Within DFT-PBEsol, orthorhombic Sc2Ru3Al (Cmmm) is found to have a density of states within about 0.2 eV of the Fermi energy of 0.850 states/eV per atom, a G_VRH of 67.43 GPa, a Young's modulus E in the Hill approximation of 178.9 GPa, a Poisson's ratio νH in the Hill approximation of 0.327, a speed of sound (longitudinal, polycrystalline) of 5.812 km s⁻¹ and a speed of sound (shear waves, polycrystal) of 2.947 km s⁻¹.
A neutral tellurium vacancy (V_Te) in trigonal Hf2ZrS4Te2 (P-3m1) (calculated in a cell of 36 atoms) was studied in HSE06+D3(BJ), where its density of states within about 0.4 eV of the Fermi energy equals 0.197 states/eV per atom.
A neutral Ga vacancy (site 4 of 4) in InGa2AlSe4 (P3m1) (48-atom cell) was studied in HSE06+D3(BJ), where its calculated maximum gap around the Fermi energy equals 1.010 eV and its calculated highest occupied to lowest unoccupied eigenvalue gap equals 0.000 eV.
Within DFT-r2SCAN, the (001) surface plane of cubic cobalt diselenide (CoSe2) (Fd-3m) (film thickness 11.9 Å) is found to have a workfunction of 5.38 eV.
cubic Zn3CuS4 (P-43m) was studied in DFT-PBEsol (remark: doubtful: the average over energy may be far from the value at the Fermi level itself, and can even change the other way), where its density of states within about 0.4 eV of the Fermi energy equals 0.509 states/eV per atom.
Substitutional nickel on the gold site (Ni_Au) in rhombohedral LaPdAuIn (R3m) (site fraction 1/8) was studied in DFT-r2SCAN, where its density of states within about 0.4 eV of the Fermi energy equals 0.531 states/eV per atom.
Within DFT-HSE06, the neutral fluorine interstitial (F_i) in rhombohedral CrSb3S8 (R-3m) (24-atom cell, chemical potentials of the pure elements) (remark: doubtful: it includes the strain energy of another functional's geometry) is found to have a formation enthalpy of -0.37 eV.
Within vdW-DF3-opt1, substitutional sulfur on the selenium site (S_Se) in chalcopyrite AISe (I-42d) (site fraction 1/20) (remark: doubtful: the k-points may have missed a band edge, or a crossing of bands) is found to have a calculated highest occupied to lowest unoccupied eigenvalue gap of 0.133 eV.
Within DFT-HSE06, the neutral hydrogen interstitial (H_i) in orthorhombic Bi3InTe6 (Cmc21) (40-atom cell, chemical potentials of the pure elements) (remark: doubtful: it includes the strain energy of another functional's geometry) is found to have a formation enthalpy of 0.39 eV.
The (0001) surface of Ti4Co3 (P63/m) (8.4 Å film) was studied in DFT-r2SCAN, where its surface formation energy equals 2.34 J/m².
Within DFT-r2SCAN, CuHg2AlSe4 (I-4) is found to have a calculated highest occupied to lowest unoccupied eigenvalue gap of 0.130 eV.
Within DFT-r2SCAN, triclinic Ba4Pt4Ga6SnPb (P1) is found to have an enthalpy of formation of -0.77 eV atom⁻¹.
AlInGa2P3Sb (Pm) was studied in DFT-r2SCAN, where its In–neighbour distance averaged over the 4 closest atoms equals 2.551 Å and its Al–neighbour distance averaged over the 4 closest atoms equals 2.396 Å.
Within DFT-r2SCAN, substitutional bismuth on the tellurium site (Bi_Te) in tetragonal AgCd2AlTe4 (I-42m) (site fraction 1/16) is found to have a substitutional energy of 1.94 eV.
Ti4Ni4Ge3Si (Pm) was studied in optB88-vdW, where its density of states within about 0.4 eV of the Fermi energy equals 0.556 states/eV per atom.
monoclinic AgZnGaSe3(010) (Cm) (film thickness 8.0 Å) was studied in N12-SX, where its calculated band gap Eg equals 2.47 eV.
Within MS1, Br substituting for O in rock-salt CaO (Fm-3m) (1 in 16) (remark: doubtful: the moment doesn't fit the electron count, so bands are partly filled on this k-mesh) is found to have a cell spin magnetic moment of 0.778 μB and a maximum site-projected spin moment of 0.027 μB.
Within DFT (LDA), a neutral In vacancy (site 2 of 3) in ScIn3GaN5 (R3m) (30-atom cell) is found to have a cell spin magnetic moment of 3 μB and a maximum site-projected spin moment of 0.693 μB.
Within DFT-PBEsol, a neutral hydrogen vacancy (V_H) (site 1 of 2) in hilgardite-1A (Ca2H2B5O10Cl) (P1) (calculated in a cell of 40 atoms) is found to have a cell spin magnetic moment of 1 μB and a maximum site-projected spin moment of 0.432 μB.
A neutral tantalum self-interstitial (Ta_i) in trigonal K3Ta2PbO9 (P-3m1) (calculated in a cell of 30 atoms) was studied in r²SCAN+rVV10, where its density of states within about 0.4 eV of the Fermi energy equals 0.080 states/eV per atom.
Within rev-vdW-DF2, tetragonal Pd5ZnSe (P4/mmm) is found to have a density of states within about 0.4 eV of the Fermi energy of 0.337 states/eV per atom.
monoclinic Sc4AgAuHgAl (C2/m) was studied in r²SCAN+D3(BJ) (remark: doubtful: it includes the strain energy of another functional's geometry), where its excess enthalpy over a mechanical mixture of R-3m Sc4Ag2HgAl and R-3m Sc4Au2HgAl equals -3.187 meV/atom.
Within DFT (LDA), a (11-20) film of LaAg2Zn (roughly 11 angstroms thick, using the ordered phase's crystallographic axes, outermost silver atoms replaced by gold) is found to have a density of states within about 0.2 eV of the Fermi energy of 0.733 states/eV per atom.
tetragonal La5CS4(110) (I4/m) (film thickness 12.9 Å) was studied in r²SCAN+SOC, where its workfunction equals 2.23 eV.